Computed values

When In in I-43d (-2% biaxial strain in the (001) plane) is calculated with PBEsol, the mean in-plane stress (negative in compression) is -0.629 GPa.
We ran PBEsol on FeRu in Pm-3m (-1% biaxial strain in the (001) plane) (remark: doubtful) and found that its mean in-plane stress (negative in compression) is 0.497 GPa.
We ran PBE on Pb3HfTi2O9 in P-3m1 (-3% biaxial strain in the (10-10) plane, other dimensions held) and found that its mean in-plane stress (negative in compression) is -10.96 GPa.
We ran PBE on CsRbSn₂Br₆ in P4/mmm (+1% biaxial strain in the (100) plane) and found that its mean in-plane stress (negative in compression) is 0.454 GPa.
We ran PBE on InGa₃AlSb₅ in Imm2 (+2.4% biaxial strain in the (001) plane) and found that its mean in-plane stress (negative in compression) is 1.519 GPa.
We ran PBEsol on SnGe₃Si₂N₈ in Pm (+1.6% biaxial strain in the (001) plane) and found that its mean in-plane stress (negative in compression) is 4.377 GPa.
We ran PBEsol on Cd5Zn2SSe6 in R3m (+4.5% biaxial strain in the (10-10) plane) and found that its mean in-plane stress (negative in compression) is 3.515 GPa.
When CsSnI₂Br in P4/mmm (+1.6% biaxial strain in the (001) plane) is calculated with PBE, the mean in-plane stress (negative in compression) is 0.592 GPa.
We ran rev-vdW-DF2 on ordered MoS₀.₅Te₁.₅ in P3m1 (+2% biaxial strain in the (0001) plane) and found that its mean in-plane stress (negative in compression) is 3.046 GPa.
We ran rVV10 on ordered W₀.₂₅Mo₀.₇₅O₃ in Pm (-2.4% biaxial strain in the (001) plane) and found that its mean in-plane stress (negative in compression) is -6.530 GPa.
We ran PBEsol on Ba₂ZrTiO₆ in P4/mmm (+2.4% biaxial strain in the (001) plane, other dimensions held) and found that its mean in-plane stress (negative in compression) is 8.657 GPa.
We ran PBEsol on magnesium metagermanate in C2/m (-2% biaxial strain in the (001) plane) and found that its mean in-plane stress (negative in compression) is -5.863 GPa.
When Ge₂Ga₂Te₅ in P-3m1 (+3% biaxial strain in the (0001) plane) is calculated with r²SCAN+rVV10, the mean in-plane stress (negative in compression) is 2.544 GPa.
When Hf₂ZrTiO₈ in Pm (+3% biaxial strain in the (001) plane, other dimensions held) is calculated with PBEsol, the mean in-plane stress (negative in compression) is 8.835 GPa.
We ran PBEsol on GeSiO4 in Cmmm (+3% biaxial strain in the (001) plane) and found that its mean in-plane stress (negative in compression) is 10.88 GPa.
We ran PBE on ordered GaP₀.₈₇₅As₀.₁₂₅ in F-43m (+2.25% biaxial strain in the (111) plane, other dimensions held) (remark: doubtful) and found that its mean in-plane stress (negative in compression) is 3.932 GPa.